Relaxed structures from a DFT study of Be on Ga's site at the As core of the Frank partial of vacancy type in GaAs (F-43m)

They can include metastable forms and reference structures, such as a clean host or a free molecule. Learned potentials proposed many of the starting structures, and made any amorphous part.

The defect in the dipole's cell (As308BeGa307, charge +1), relaxed in r2SCAN:
616
Lattice="21.3215 -21.2769 -1.8854 20.0624 21.2769 1.9412 0 0 16.0337" pbc="T T T"
Ga 26.301 -11.053 0.027
As 26.295 -8.592 0.033
Ga 28.543 -7.629 0.002
As 33.069 -7.48 0.032
Ga 7.865 -6.634 0.043
As 28.513 -5.217 0.023
Ga 24.011 -4.546 0.042
As 7.916 -4.166 0.032
Ga 30.556 -3.894 0.034
As 35.28 -3.739 0.05
Ga 10.278 -3.61 -0.033
Ga 3.356 -2.948 0.031
As 24.109 -2.111 0.039
Ga 29.543 -1.701 0.039
Ga 26.372 -1.221 0.022
As 3.501 -0.464 0.044
As 37.712 -0.354 0.049
As 19.108 -18.342 0.092
Ga 21.496 -17.579 0.094
As 21.589 -15.117 0.074
Ga 23.951 -14.344 0.06
Ga 16.951 -14.102 0.078
As 23.977 -11.879 0.052
As 17.004 -11.635 0.072
Ga 19.352 -10.95 0.067
Ga 12.433 -10.4 0.078
As 19.381 -8.499 0.065
As 12.447 -7.944 0.09
Ga 21.705 -7.757 0.054
Ga 14.818 -7.387 0.06
Ga 35.267 -6.27 0.051
As 21.71 -5.31 0.055
As 14.848 -4.955 0.062
Ga 17.195 -4.323 0.068
Ga 37.64 -2.851 0.055
As 17.249 -1.903 0.089
Ga 19.566 -1.167 0.067
Ga 12.709 -0.598 0.084
Ga 14.959 2.123 0.211
As 12.603 1.736 0.827
Be 9.488 7.586 1.799
As 7.497 6.241 1.941
As 14.077 7.673 1.919
As 9.562 9.882 1.878
As 16.304 11.031 1.949
Ga 11.63 11.283 1.913
Ga 27.498 -14.306 1.991
As 27.489 -11.797 2.038
Ga 29.716 -10.654 1.969
As 29.766 -8.182 2.026
Ga 25.154 -7.776 2.037
Ga 31.887 -6.805 2.034
As 25.15 -5.323 2.043
Ga 27.409 -4.399 2.024
As 31.89 -4.278 2.038
As 4.508 -3.829 2.032
Ga 6.896 -3.155 2.033
Ga 34.06 -2.934 2.046
As 27.729 -1.967 2.03
Ga 23.002 -1.245 2.046
As 7.177 -0.643 2.02
As 34.07 -0.305 2.041
Ga 4.82 0.334 2.02
Ga 31.88 0.992 2.03
As 22.992 1.182 2.043
Ga 25.299 1.956 2.029
As 4.983 2.833 2.01
As 32.158 3.477 2.021
Ga 7.379 3.688 2.013
Ga 34.544 4.032 2.024
As 25.303 4.364 2.021
As 18.535 4.53 2.044
Ga 27.65 4.931 2.018
Ga 20.824 5.31 2.024
As 34.654 6.52 2.014
As 27.725 7.365 2.003
As 20.843 7.748 1.992
Ga 30.106 7.868 2.007
Ga 23.158 8.486 1.995
Ga 16.324 8.59 1.961
As 30.125 10.326 1.999
As 23.187 10.928 1.981
Ga 25.527 11.611 1.987
Ga 18.609 11.871 1.963
As 25.563 14.057 1.977
As 18.637 14.326 1.955
Ga 20.977 15.11 1.965
As 21.047 17.569 1.959
As 22.684 -18.404 2.102
Ga 17.941 -17.49 2.094
As 25.14 -15.145 2.062
As 18.066 -15.011 2.082
Ga 20.43 -14.28 2.078
As 20.483 -11.815 2.07
As 13.548 -11.333 2.072
Ga 22.822 -11.051 2.055
Ga 15.903 -10.716 2.075
As 22.844 -8.592 2.055
As 15.924 -8.264 2.076
As 8.96 -7.56 2.055
Ga 18.273 -7.621 2.069
Ga 11.311 -6.956 2.064
As 18.296 -5.183 2.073
As 11.326 -4.473 2.069
Ga 20.612 -4.452 2.06
Ga 13.736 -4.107 2.068
As 20.693 -2.016 2.062
As 13.709 -1.713 2.073
Ga 16.085 -1.068 2.08
Ga 38.954 0.456 2.052
As 16.256 1.326 2.093
Ga 18.523 2.1 2.061
Ga 13.968 5.279 2.13
As 11.54 4.8 2.545
As 12.735 1.522 3.362
As 10.759 6.97 3.531
Ga 12.844 8.265 3.892
As 12.887 10.708 3.917
Ga 15.121 11.772 3.949
As 15.147 14.25 3.943
As 17.504 17.601 3.948
As 19.971 20.879 3.949
Ga 26.286 -11.05 4.035
As 26.286 -8.588 4.046
As 12.449 -7.932 4.045
Ga 28.519 -7.599 4.017
As 33.077 -7.47 4.041
As 28.501 -5.196 4.036
Ga 24.015 -4.548 4.049
Ga 30.556 -3.893 4.039
As 35.282 -3.735 4.049
Ga 3.356 -2.951 4.027
Ga 29.542 -1.701 4.021
Ga 26.373 -1.227 4.046
As 3.506 -0.469 3.997
Ga 1.166 0.401 3.996
As 30.538 0.494 4.039
Ga 35.364 0.517 4.037
As 26.404 1.153 4.042
Ga 21.862 2.023 4.048
Ga 15.03 2.125 4.021
As 8.548 2.628 4.034
As 35.619 3.049 4.033
Ga 3.754 3.657 3.99
As 28.738 4.12 4.041
As 21.914 4.457 4.036
Ga 31.127 4.481 4.037
Ga 24.222 5.197 4.04
Ga 17.426 5.355 4.044
As 31.212 6.941 4.017
Ga 33.579 7.482 4.02
As 24.272 7.627 4
As 17.431 7.787 3.985
Ga 26.613 8.282 3.986
Ga 19.729 8.593 3.996
As 26.642 10.715 3.985
As 19.747 11.04 3.974
Ga 29.018 11.257 4
Ga 22.074 11.803 3.982
As 22.12 14.259 3.972
Ga 24.474 14.976 3.982
Ga 17.465 15.132 3.956
Ga 19.873 18.403 3.957
As 19.11 -18.342 4.102
Ga 21.499 -17.582 4.106
As 21.591 -15.119 4.084
Ga 23.952 -14.346 4.067
Ga 16.949 -14.107 4.084
As 23.969 -11.88 4.063
As 17.004 -11.64 4.076
Ga 19.352 -10.952 4.074
Ga 12.44 -10.388 4.061
As 19.382 -8.5 4.071
Ga 21.707 -7.759 4.06
Ga 14.816 -7.367 4.085
Ga 7.86 -6.627 4.059
Ga 35.275 -6.262 4.056
As 21.713 -5.312 4.062
As 14.84 -4.929 4.094
Ga 17.192 -4.32 4.078
As 7.902 -4.155 4.062
Ga 37.641 -2.847 4.063
As 24.109 -2.114 4.052
As 17.249 -1.9 4.067
Ga 19.565 -1.161 4.056
Ga 12.705 -0.764 4.125
As 37.711 -0.352 4.054
Ga 8.246 0.129 4.144
As 19.562 1.269 4.091
As 15.163 4.52 4.084
Ga 10.271 -3.632 4.175
Ga 11.014 3.118 4.232
As 10.353 -1.212 4.811
Ga 28.619 1.829 4.798
Ga 9.588 7.305 5.722
As 9.598 9.868 5.828
Ga 29.72 -10.677 5.946
As 7.358 6.15 5.893
As 13.973 7.534 5.926
Ga 11.677 11.298 5.916
Ga 27.504 -14.317 6.038
As 27.492 -11.809 6.035
As 29.774 -8.195 6.002
Ga 25.151 -7.771 6.049
Ga 31.888 -6.794 6.036
Ga 27.407 -4.393 6.042
As 31.89 -4.268 6.046
As 4.47 -3.844 6.04
As 27.749 -1.964 6.043
As 34.13 -0.334 6.05
Ga 4.667 0.345 6.029
Ga 31.939 0.872 6.04
As 22.947 1.17 6.049
Ga 25.226 1.915 6.035
As 4.955 2.824 5.997
As 32.156 3.414 6.03
Ga 7.378 3.612 6.009
Ga 34.53 4.022 6.035
As 25.343 4.345 6.026
Ga 27.674 5.065 6.023
Ga 20.807 5.299 6.04
As 34.652 6.512 6.027
As 27.711 7.463 6.011
As 20.854 7.74 5.997
Ga 30.109 7.887 6.015
Ga 16.234 8.52 5.975
Ga 23.167 8.487 6.001
As 30.133 10.341 6.007
As 23.188 10.928 5.988
As 16.277 10.983 5.959
Ga 25.533 11.592 5.995
Ga 18.587 11.847 5.973
As 25.563 14.045 5.989
As 18.626 14.31 5.963
Ga 20.969 15.101 5.971
As 21.045 17.563 5.962
As 22.695 -18.404 6.115
Ga 17.939 -17.489 6.102
As 25.144 -15.148 6.075
As 18.065 -15.009 6.09
Ga 20.428 -14.279 6.085
As 20.481 -11.814 6.079
As 13.538 -11.312 6.078
Ga 22.818 -11.048 6.066
Ga 15.902 -10.729 6.08
As 22.842 -8.589 6.065
As 15.926 -8.283 6.078
As 8.974 -7.567 6.061
Ga 18.272 -7.627 6.077
Ga 11.36 -7.085 6.077
As 25.15 -5.319 6.055
As 18.292 -5.19 6.079
As 11.411 -4.657 6.082
Ga 20.608 -4.459 6.066
Ga 13.746 -4 6.098
Ga 6.837 -3.158 6.063
Ga 34.076 -2.946 6.054
As 20.666 -2.024 6.068
As 13.855 -1.555 6.133
Ga 22.979 -1.256 6.054
Ga 16.205 -1.023 6.086
As 6.926 -0.629 6.081
Ga 38.963 0.455 6.06
As 16.052 1.381 6.129
Ga 18.386 2.116 6.078
As 18.505 4.542 6.069
Ga 13.89 5.084 6.072
As 12.087 3.461 6.373
As 10.383 -1.181 7.34
Ga 28.619 1.832 7.271
As 10.692 6.872 7.829
Ga 12.82 8.197 7.933
As 12.872 10.667 7.932
Ga 26.293 -11.048 8.043
Ga 28.538 -7.624 8.019
As 33.072 -7.455 8.049
As 28.511 -5.214 8.039
As 7.916 -4.165 8.047
Ga 10.279 -3.61 7.983
Ga 3.355 -2.951 8.046
Ga 26.373 -1.222 8.038
Ga 8.334 0.213 7.963
Ga 1.163 0.401 8.035
As 30.536 0.496 8.039
As 26.405 1.157 8.031
As 8.581 2.826 8.043
As 35.62 3.047 8.04
Ga 3.774 3.654 8.002
As 28.737 4.127 8.011
As 21.922 4.455 8.039
Ga 31.128 4.483 8.018
Ga 24.227 5.196 8.013
As 31.213 6.942 8.018
Ga 33.576 7.497 8.025
As 24.269 7.626 8.011
As 17.439 7.786 7.978
Ga 26.61 8.279 8.031
Ga 19.735 8.589 7.989
As 26.639 10.712 8.011
As 19.747 11.036 7.979
Ga 29.012 11.254 8.009
Ga 15.109 11.76 7.956
Ga 22.072 11.798 7.988
As 15.142 14.246 7.951
As 22.111 14.252 7.979
Ga 24.46 14.965 7.986
Ga 17.463 15.131 7.963
As 17.506 17.602 7.955
Ga 19.88 18.406 7.964
As 19.997 20.883 7.956
As 19.109 -18.341 8.109
Ga 21.497 -17.579 8.111
As 21.588 -15.117 8.09
Ga 23.947 -14.341 8.076
Ga 16.953 -14.102 8.095
As 23.973 -11.878 8.068
As 17.005 -11.636 8.088
Ga 19.353 -10.951 8.083
Ga 12.433 -10.399 8.095
As 26.293 -8.589 8.05
As 19.382 -8.499 8.081
As 12.447 -7.943 8.106
Ga 21.706 -7.758 8.07
Ga 14.817 -7.385 8.076
Ga 7.865 -6.633 8.059
Ga 35.277 -6.259 8.068
As 21.711 -5.311 8.071
As 14.847 -4.952 8.075
Ga 24.012 -4.547 8.058
Ga 17.195 -4.322 8.084
Ga 30.556 -3.892 8.051
As 35.283 -3.733 8.067
Ga 37.642 -2.848 8.072
As 24.109 -2.112 8.055
As 17.248 -1.902 8.105
Ga 29.543 -1.7 8.057
Ga 19.565 -1.167 8.084
Ga 12.703 -0.589 8.108
As 3.499 -0.467 8.058
As 37.713 -0.353 8.066
Ga 35.365 0.516 8.062
As 19.568 1.264 8.052
Ga 21.866 2.021 8.054
As 15.108 4.53 8.118
Ga 17.384 5.357 8.078
Ga 14.954 2.124 8.232
Ga 10.709 4.367 8.156
As 12.6 1.741 8.887
Ga 9.473 7.567 9.807
As 14.088 7.664 9.94
As 9.532 10.028 9.89
Ga 11.684 11.325 9.929
Ga 29.689 -10.63 10.033
As 29.76 -8.165 10.047
Ga 27.41 -4.4 10.044
As 4.506 -3.83 10.049
As 27.73 -1.968 10.048
As 7.174 -0.648 10.039
Ga 4.814 0.321 10.037
Ga 31.88 0.992 10.047
Ga 25.299 1.956 10.045
As 4.971 2.821 10.028
As 32.158 3.477 10.038
Ga 7.378 3.611 10.036
Ga 34.544 4.032 10.041
As 25.303 4.364 10.037
Ga 27.65 4.931 10.035
Ga 20.823 5.31 10.041
As 7.361 6.184 9.956
As 34.656 6.52 10.03
As 27.725 7.365 10.02
As 20.84 7.748 10.009
Ga 30.106 7.869 10.024
Ga 23.157 8.486 10.011
Ga 16.335 8.59 9.979
As 30.125 10.327 10.016
As 23.186 10.928 9.998
As 16.306 11.031 9.966
Ga 25.527 11.611 10.004
Ga 18.612 11.871 9.98
As 25.563 14.058 9.993
As 18.637 14.326 9.971
Ga 20.977 15.109 9.982
As 21.046 17.568 9.975
As 22.683 -18.405 10.12
Ga 17.942 -17.49 10.112
As 25.123 -15.147 10.086
As 18.068 -15.011 10.1
Ga 20.432 -14.28 10.098
Ga 27.465 -14.293 10.057
As 20.483 -11.816 10.087
As 27.477 -11.79 10.059
As 13.548 -11.333 10.088
Ga 22.821 -11.051 10.076
Ga 15.904 -10.716 10.091
As 22.844 -8.592 10.073
As 15.924 -8.264 10.091
Ga 25.154 -7.776 10.058
As 8.959 -7.56 10.072
Ga 18.274 -7.622 10.086
Ga 11.311 -6.957 10.081
Ga 31.89 -6.797 10.058
As 25.151 -5.323 10.061
As 18.296 -5.183 10.089
As 11.326 -4.473 10.085
Ga 20.613 -4.453 10.077
As 31.889 -4.274 10.057
Ga 13.736 -4.11 10.083
Ga 6.895 -3.16 10.05
Ga 34.061 -2.931 10.064
As 20.694 -2.016 10.077
As 13.709 -1.715 10.088
Ga 23.003 -1.245 10.063
Ga 16.086 -1.068 10.098
As 34.07 -0.304 10.058
Ga 38.954 0.457 10.069
As 22.992 1.182 10.059
As 16.256 1.326 10.11
Ga 18.524 2.1 10.078
As 18.534 4.53 10.061
Ga 13.986 5.268 10.144
As 11.563 4.757 10.557
As 12.747 1.506 11.41
As 10.844 6.884 11.696
Ga 12.892 8.277 11.925
As 12.892 10.715 11.944
Ga 3.355 -2.954 12.045
Ga 29.542 -1.701 12.043
As 3.504 -0.472 12.018
Ga 1.165 0.4 12.014
Ga 15.042 2.125 12.045
As 35.62 3.049 12.05
Ga 3.753 3.653 12.015
As 31.213 6.941 12.034
Ga 33.579 7.482 12.037
As 24.271 7.627 12.016
As 17.43 7.787 12.009
Ga 26.612 8.282 12.002
Ga 19.729 8.592 12.015
As 26.642 10.716 12.002
As 19.746 11.04 11.993
Ga 29.018 11.257 12.016
Ga 15.131 11.776 11.969
Ga 22.074 11.802 11.999
As 15.148 14.253 11.961
As 22.12 14.258 11.989
Ga 24.473 14.975 11.999
Ga 17.467 15.133 11.973
As 17.504 17.601 11.966
Ga 19.874 18.403 11.974
As 19.971 20.879 11.966
As 19.11 -18.342 12.12
Ga 21.499 -17.582 12.126
As 21.591 -15.119 12.106
Ga 23.953 -14.346 12.102
Ga 16.949 -14.107 12.101
As 23.968 -11.881 12.083
As 17.004 -11.64 12.093
Ga 26.285 -11.05 12.071
Ga 19.352 -10.952 12.091
Ga 12.44 -10.388 12.077
As 26.286 -8.588 12.067
As 19.382 -8.5 12.088
As 12.449 -7.932 12.062
Ga 21.707 -7.759 12.078
Ga 28.52 -7.6 12.051
As 33.076 -7.468 12.062
Ga 14.817 -7.369 12.101
Ga 7.859 -6.629 12.076
Ga 35.275 -6.261 12.075
As 21.713 -5.312 12.079
As 28.501 -5.197 12.058
As 14.841 -4.932 12.109
Ga 24.015 -4.548 12.066
Ga 17.193 -4.321 12.094
As 7.901 -4.157 12.081
Ga 30.556 -3.892 12.06
As 35.282 -3.734 12.067
Ga 37.641 -2.847 12.08
As 24.109 -2.114 12.069
As 17.251 -1.901 12.083
Ga 19.567 -1.162 12.072
Ga 26.373 -1.226 12.063
Ga 12.708 -0.784 12.147
As 37.712 -0.351 12.071
As 30.538 0.494 12.056
Ga 35.364 0.517 12.055
As 26.404 1.153 12.058
As 19.565 1.268 12.107
Ga 21.864 2.023 12.064
As 8.554 2.615 12.067
As 28.738 4.12 12.058
As 15.164 4.52 12.11
As 21.914 4.457 12.053
Ga 31.128 4.482 12.054
Ga 24.222 5.197 12.056
Ga 17.428 5.355 12.064
Ga 10.27 -3.637 12.192
Ga 8.246 0.116 12.164
Ga 11.024 3.096 12.271
As 10.354 -1.22 12.83
Ga 28.619 1.83 12.815
Ga 9.568 7.316 13.844
As 7.349 6.149 13.924
As 9.597 9.874 13.853
Ga 11.678 11.3 13.947
Ga 29.744 -10.703 14.016
As 29.782 -8.213 14.026
Ga 4.668 0.344 14.048
As 4.954 2.824 14.019
As 32.156 3.414 14.047
Ga 7.377 3.61 14.04
As 25.344 4.345 14.043
Ga 27.675 5.066 14.039
As 34.652 6.512 14.044
As 13.974 7.544 13.974
As 27.711 7.463 14.027
As 20.855 7.74 14.015
Ga 30.11 7.888 14.031
Ga 16.236 8.523 14.004
Ga 23.168 8.487 14.018
As 30.133 10.342 14.024
As 23.188 10.928 14.006
As 16.278 10.985 13.982
Ga 25.533 11.592 14.012
Ga 18.588 11.848 13.992
As 25.562 14.044 14.007
As 18.627 14.31 13.981
Ga 20.969 15.101 13.989
As 21.044 17.562 13.979
As 22.695 -18.404 14.133
Ga 17.939 -17.489 14.12
As 25.16 -15.146 14.1
As 18.063 -15.009 14.108
Ga 20.426 -14.279 14.105
Ga 27.536 -14.326 14.109
As 20.481 -11.814 14.097
As 27.502 -11.815 14.056
As 13.538 -11.312 14.095
Ga 22.818 -11.049 14.087
Ga 15.902 -10.729 14.097
As 22.842 -8.589 14.083
As 15.925 -8.283 14.094
Ga 25.151 -7.771 14.07
As 8.973 -7.568 14.078
Ga 18.272 -7.627 14.093
Ga 11.36 -7.087 14.094
Ga 31.886 -6.801 14.061
As 25.15 -5.319 14.073
As 18.292 -5.191 14.096
As 11.411 -4.659 14.1
Ga 20.608 -4.459 14.083
Ga 27.407 -4.392 14.062
As 31.891 -4.272 14.064
Ga 13.749 -4.01 14.115
As 4.471 -3.843 14.059
Ga 6.838 -3.158 14.083
Ga 34.075 -2.948 14.073
As 20.666 -2.025 14.085
As 27.748 -1.963 14.062
Ga 22.98 -1.256 14.071
Ga 16.208 -1.027 14.102
As 6.928 -0.629 14.105
As 34.13 -0.334 14.067
Ga 38.963 0.454 14.077
Ga 31.939 0.873 14.057
As 22.947 1.17 14.066
As 16.061 1.378 14.148
Ga 25.227 1.916 14.052
Ga 18.393 2.116 14.095
Ga 34.53 4.023 14.052
As 18.506 4.542 14.089
Ga 13.891 5.093 14.097
Ga 20.807 5.299 14.058
As 13.861 -1.568 14.15
As 12.05 3.524 14.422
Ga 28.619 1.832 15.289
As 10.384 -1.182 15.358
Ga 8.339 0.232 15.982
As 26.405 1.158 16.048
Ga 3.774 3.657 16.027
As 28.737 4.127 16.027
Ga 31.128 4.483 16.035
Ga 24.228 5.196 16.03
As 31.212 6.943 16.035
As 10.583 6.966 15.985
Ga 33.575 7.497 16.041
As 24.269 7.626 16.028
As 17.442 7.786 16.001
Ga 12.761 8.184 15.964
Ga 26.611 8.278 16.048
Ga 19.737 8.59 16.008
As 12.866 10.661 15.959
As 26.639 10.711 16.028
As 19.747 11.036 15.998
Ga 29.012 11.253 16.027
Ga 15.098 11.758 15.976
Ga 22.072 11.798 16.006
As 15.14 14.244 15.969
As 22.111 14.252 15.997
Ga 24.461 14.965 16.004
Ga 17.461 15.13 15.981
As 17.505 17.601 15.973
Ga 19.88 18.406 15.982
As 19.996 20.882 15.974
Ga 1.164 0.402 16.053
As 30.535 0.496 16.056
Ga 35.365 0.516 16.079
As 19.57 1.263 16.07
Ga 21.867 2.021 16.071
As 8.585 2.849 16.071
As 35.619 3.046 16.057
As 15.104 4.531 16.143
As 21.923 4.455 16.056
Ga 17.38 5.357 16.097
Ga 10.676 4.475 16.191
